Simulation summary

According to DFT (r2SCAN), substitutional Si on the Al site complexed with a missing O atom in rhombohedral LaAlO3 (minimum-energy configuration at every charge state) (remark: rough, as the host's stress is far from linear; not checked against measurements) has a ΔV_rel (q = +1, E_F = E_V) of -4.8 Å3, a relaxation volume ΔV_rel of the +1 charge state, Fermi energy at the conduction band edge of -5.7 Å3, a dE_f/dε_∥ ((001) biaxial strain, tension positive, charge state +1, E_F = E_VBM) of 111 meV/%, a minimum ∂E_form/∂ε over orientations, uniaxial tension along [100] with lateral relaxation, charge state +1, Fermi level at E_v of -10 meV/% and an upper limit over orientations of the formation energy vs. tensile strain slope, uniaxial stress along [100], charge +1, Fermi energy at the valence band edge of 44 meV/%.
At the r2SCAN + T-matrix and Boltzmann transport level, substitutional K in diamond cubic Si in Fd-3m, #227 (1×10²⁰ cm⁻³ neutral defects, each with 1 unpaired electron and potassium relaxed off-center) (remark: this method missed its lab check; leaves out scattering by the defect's spin or reorientation; rough, as an atom is too loosely held to be harmonic) shows a mean defect-induced phonon scattering rate at 1 THz of 0.79 ns⁻¹, a mean defect-induced phonon scattering rate at 1.5 THz of 66 ns⁻¹, a mean defect-induced phonon scattering rate at 2 THz of 170 ns⁻¹, a mean defect-induced phonon scattering rate at 3 THz of 97 ns⁻¹, a mean defect-induced phonon scattering rate at 4 THz of 200 ns⁻¹ and a mean defect-induced phonon scattering rate at 6 THz of 190 ns⁻¹.
At the r2SCAN molecular dynamics level, one impact of a neutral 50 eV Ar atom on free-standing single-layer graphene (polar angle 0°, aim offset 0.1 Å from the middle of the largest open gap between the top atoms, incoming line 1.32 Å from C (top) and 1.36 Å from C (top), 0 K substrate, at the moment the projectile feels the largest force) (remark: one trajectory, not a mean) shows a force on the incident particle of 32.5 eV/Å, a distance r from the incident particle to the nearest C atom of 1.76 Å, an instantaneous penetration depth of the projectile from the topmost host atom (negative above it) of -0.98 Å and a projectile kinetic energy E_k of 25.29 eV.
At the DFT (LDA) level, a bilayer of GaSe-type GaInTe2 (Te-Ga-In-Te from the bottom) in AbbA AbbA stacking (sites labeled bottom to top, uppercase for anions and lowercase for cations) (remark: not checked against measurements) shows a total energy minus that of the AbbA BccB stacking sequence of 95.76 meV per unit cell, an interlayer distance between facing atomic planes of 4.097 Å and an out-of-plane potential difference (top minus bottom, in vacuum) of -168.4 mV.
According to r2SCAN+rVV10, a parallel bilayer of CdI2-type ZnCl2 on HfS2 in AbC AbC stacking (sites lettered from the bottom, anions in capitals, strained to a common lattice) (remark: not checked against measurements) has a valence band maximum at the Γ point with respect to the top-surface vacuum level of -6.567 eV, a fraction of the VBM probability density in layer 1 from the bottom of 100 %, a fraction of the VBM probability density in layer 2 from the bottom of 0.00 %, a conduction band minimum at M relative to the top vacuum level of -5.094 eV, a layer-projected weight of the conduction band minimum (CBM) on layer 1 from the bottom of 100 % and a layer-projected weight of the conduction band minimum (CBM) on layer 2 from the bottom of 0.00 %.
At the rev-vdW-DF2 level, the dissociation of adsorbed Ni(CO)4 into adsorbed Ni(CO)3 and CO on the Si-terminated NiSi2(111) surface precovered with 15.6 silicon atoms per nm² (1.15 nm² of surface per periodic cell) (remark: this method missed its lab check on clean surfaces' barriers) shows an activation barrier relative to the adsorbed reactant of 0.63 eV, an E_TS − E(separately adsorbed products) of 0.53 eV and a transition-state level on the energy profile, with the gas-phase reactant as zero of 0.33 eV.
According to DD-PBE0 on HSE06 geometries, substitutional Ge on the Al site complexed with a missing N atom in 2H-AlN (charge -1, spin 1/2, about Cs symmetry, nucleus: Al with 4 N at 1.89 to 1.90 Å, 3.27 Å from the atom with the most spin, mean of 2 alike) (remark: this charge is never the stable one; the sign means little, as η is near 1) has an aluminum-27 nuclear quadrupole coupling eQV_zz/h of -1.91 MHz.
According to HISS, interstitial C near the interface of Al2O3 on 4H-SiC(0001) (5.4 Å into the 4H-SiC from interface 2, the C face, (000-1), of 4H-SiC against Al2O3, bonded to 1 C + 2 Si at charge +2, bonded to 4 Si at charge -2) (remark: one site in one model; its depth differs with its charge; the same calculation in HSE06 missed its lab check) has a (+2/+1) charge transition level above the VBM of 4H-SiC of 1.02 eV and a (0/-1) charge transition level above the VBM of 4H-SiC of 3.15 eV.
At the HSE06 at r2SCAN's lattice level, substitutional N on the O site complexed with substitutional Zr on the La site in A-La2O3 (charge 0, at a 4-fold site of O, C3v symmetry, local vibrational mode: the highest of 2, mainly a stretch of Zr-N) (remark: its lab check passed, but had no case like this) shows a harmonic frequency of 752 cm⁻¹.
At the r2SCAN+rVV10 level, the HF/α-MoO3(010) adsorption system (5.4 molecules nm⁻², initially clean surface) (simulation cell with a 1.29 nm² cross-section parallel to the surface) (remark: a rebuilt layer, which a real surface needn't reach; the slab may be too thin) shows a broken backbonds per supercell of 7.
According to RPBE at r2SCAN's lattice, substitutional B on the Mg site complexed with substitutional F on the O site in rock-salt MgO (charge +2, Cs symmetry, local vibrational mode: the highest of 4) (remark: its lab check passed, but had no case like this) has a harmonic frequency of 1145 cm⁻¹.
According to RPBE, a threefold-coordinated Ga atom with one dangling bond and three N neighbours, near the interface between SiO2 and the polar faces of GaN (0.7 Å into the GaN from interface 1, the Ga face, (0001), of GaN against SiO2, total charge 0, reaction: among the atoms of Ga-H + HF, a step that breaks Ga-H and F-H and forms Ga-F, Ga-H and H-H) (remark: one path at one site in one model; a more direct path may be much lower; an end point may not be fully relaxed; the path dips below its start; not checked against measurements) has a forward reaction barrier of 0.25 eV.
According to PBEsol on r2SCAN geometries, substitutional Zr on the Mo site in MoP in P-6m2, #187 (remark: not checked against measurements) has a dissolution energy of Zr with elemental bulk Zr and Mo as reference states of -0.66 eV.
At the ωB97M-V//ωB97X-D3(BJ) level, gaseous MnCp(CO)(N2)⁺ (cation of: carbonyl(cyclopentadienyl)(dinitrogen)manganese) (remark: a ground state's spin is unsure) shows a multiplicity of the electronic ground state of 6.
According to harmonic transition-state theory on RPBE//rev-vdW-DF2, bond scission in SiClF3* yielding SiF3* + Cl* on Si-terminated HfSi(210) (axes chosen so that b < c < a) (remark: the reactant is unbound in this method, so this means little) has a log10 of the forward rate coefficient in s⁻¹ at 200 °C of 8.1, a log10 of the forward rate coefficient in s⁻¹ at 300 °C of 8.8 and a log10 of the forward rate coefficient in s⁻¹ at 400 °C of 9.3.
According to r2SCAN+rVV10, a Si dangling bond (backed by three Si, a centre of the Pb family) near the interface of SiO2 on Si(001) (model 3) (0.9 Å into the Si from interface 1, total charge 0, reaction: Si-H + H′2 → Si-H′ + HH′) (remark: one path at one site in one model; the same calculation in HSE06 missed its lab check) has an energy of the initial state with respect to a lone neutral passivated site and a free H2 molecule of -0.02 eV, an energy of the transition state with respect to a lone neutral passivated site and a free H2 molecule of 2.54 eV and a final-state energy E_FS measured from the neutral passivated site and gas-phase H2 at infinite separation of 0.10 eV.
At the hybrid DFT (HSE06) level, substitutional Au on the Hf site in HfZrO4 in Pc, #7 (spin state with total moment 1 μB for defect charge -4 and 0 μB for defect charge -5, metastable form of the defect at charge -4) (remark: one charge is never the lowest (negative U); it has rearranged away from the named sites; an unsure charge correction; such values missed their lab check) shows a lattice relaxation energy in charge state -4, starting from the relaxed structure of charge state -5 of 1.04 eV, a HR factor, q = -4, starting at the q = -5 geometry of 40, a 1D effective phonon energy ħΩ, charge -4, -4/-5 CCD of 21 meV, a lattice relaxation energy in charge state -5, starting from the relaxed structure of charge state -4 of 1.10 eV, a HR factor, q = -5, starting at the q = -4 geometry of 41 and a 1D effective phonon energy ħΩ, charge -5, -4/-5 CCD of 22 meV.
At the DFT (r2SCAN) level, a Ga atom (neighbours O at 1.84, 1.88, 2.05 and 2.08 Å; H at 1.63 Å; nearest metal Zn at 2.89 Å; 1.63 Å from the defect) at an O vacancy holding two H (charge 0; as two H on metals; the missing O was bonded to 2 Ga and 2 Zn; nearest metals Zn at 1.9 Å, Ga at 2.0 Å, Ga at 2.1 Å, Zn at 2.4 Å and Zn at 3.4 Å) in amorphous multicomponent oxide with In, Ga and Zn cations in a mole ratio of 1:3:2 (remark: not checked against measurements; a learned potential made the glass; with the core hole its sign may differ) shows a Ga 1s XPS binding energy shift (initial-state approximation) referenced to the mean of all Ga sites in the defect-free film of 0.14 eV and an initial-state contribution to the Ga 1s binding energy shift, referenced to the same atom with no defect present of 0.13 eV.
According to HSE06 on r2SCAN geometries, an In atom (bonded to 5 O; 3.66 Å from the defect) at interstitial H (charge -1; as a hydroxyl; nearest metals Ga at 2.3 Å, In at 2.6 Å, In at 2.7 Å, Ga at 2.7 Å and Ga at 2.7 Å) in a-In-Ga-O (cation ratio In:Ga = 1:1) (remark: such values missed their lab check, which had only other elements; a learned potential made the glass; metals trap two of the electrons, and in HSE06 such forms are almost never as stable as charge +1; includes a lasting rearrangement of the glass; the sign means little, as η is near 1) has a nuclear quadrupole interaction constant C_Q(¹¹⁵In) of -232 MHz.
At the PBEsol on HSE06 geometries level, substitutional Tc on the Al site in alpha-Al2O3 (charge +1, spin 3/2, about C3 symmetry, nucleus: Al with 6 O at 1.84 to 1.99 Å, 3.56 Å from the atom with the most spin, mean of 3 alike) shows an aluminum-27 nuclear quadrupole coupling eQV_zz/h of 2.58 MHz and a Voronoi spin population of the atom of 0.006 electrons.
According to RPBE on rescaled rev-vdW-DF2 geometries, N at a subsurface interstitial site of Rh(100) (least strongly bound atom of the N adlayer (10.4 nm⁻², 6 per cell), lowest-energy site at a depth of 2.15 to 4.3 Å, other adatoms remaining on the surface) (remark: the same calculation in rev-vdW-DF2 missed its lab check on pure metals; reference state: metastable, as a structure with two adatoms bonded lies lower) has an E_rel with respect to N_ads of 0.47 eV.
According to DD-RSH-CAM, substitutional Rh on the B site in BN in F-43m, #216 has a r_min(Rh–N), charge state q = -1 of 1.90 Å, an off-center displacement of Rh (charge state -1) of 0.00 Å, a r_min(Rh–N), charge state q = -2 of 1.91 Å and an off-center displacement of Rh (charge state -2) of 0.09 Å.
According to r2SCAN+rVV10, the reaction AlMe3 → AlMe2* + Me* (dissociative adsorption) on Re(0001) surface, no adsorbates or surface termination groups (cell cross-section 1.05 nm² parallel to the surface) has a net Bader charge of the reacting Al atom at the saddle point of 2.25 e and a net Bader charge of the reacting C atom at the saddle point of -0.51 e.
According to r2SCAN molecular dynamics, a recoiling O atom in InGaZnO4 (layered, Ga/Zn-ordered structure, axes b < a < c, bonded to 3 In and 1 Zn, 182-atom cell at 0 K, kicked about 3° off [010], 43° from pointing at a bonded neighbour, on a line that passes 0.2 Å from the O atom 3.3 Å ahead, one trajectory after a recoil of 14.3 eV) (remark: may be off, as a trajectory didn't conserve energy well) has a kinetic energy of the primary knock-on atom at 313.12 fs of 0.07 eV and a kinetic energy of the primary knock-on atom at 470.62 fs of 0.01 eV.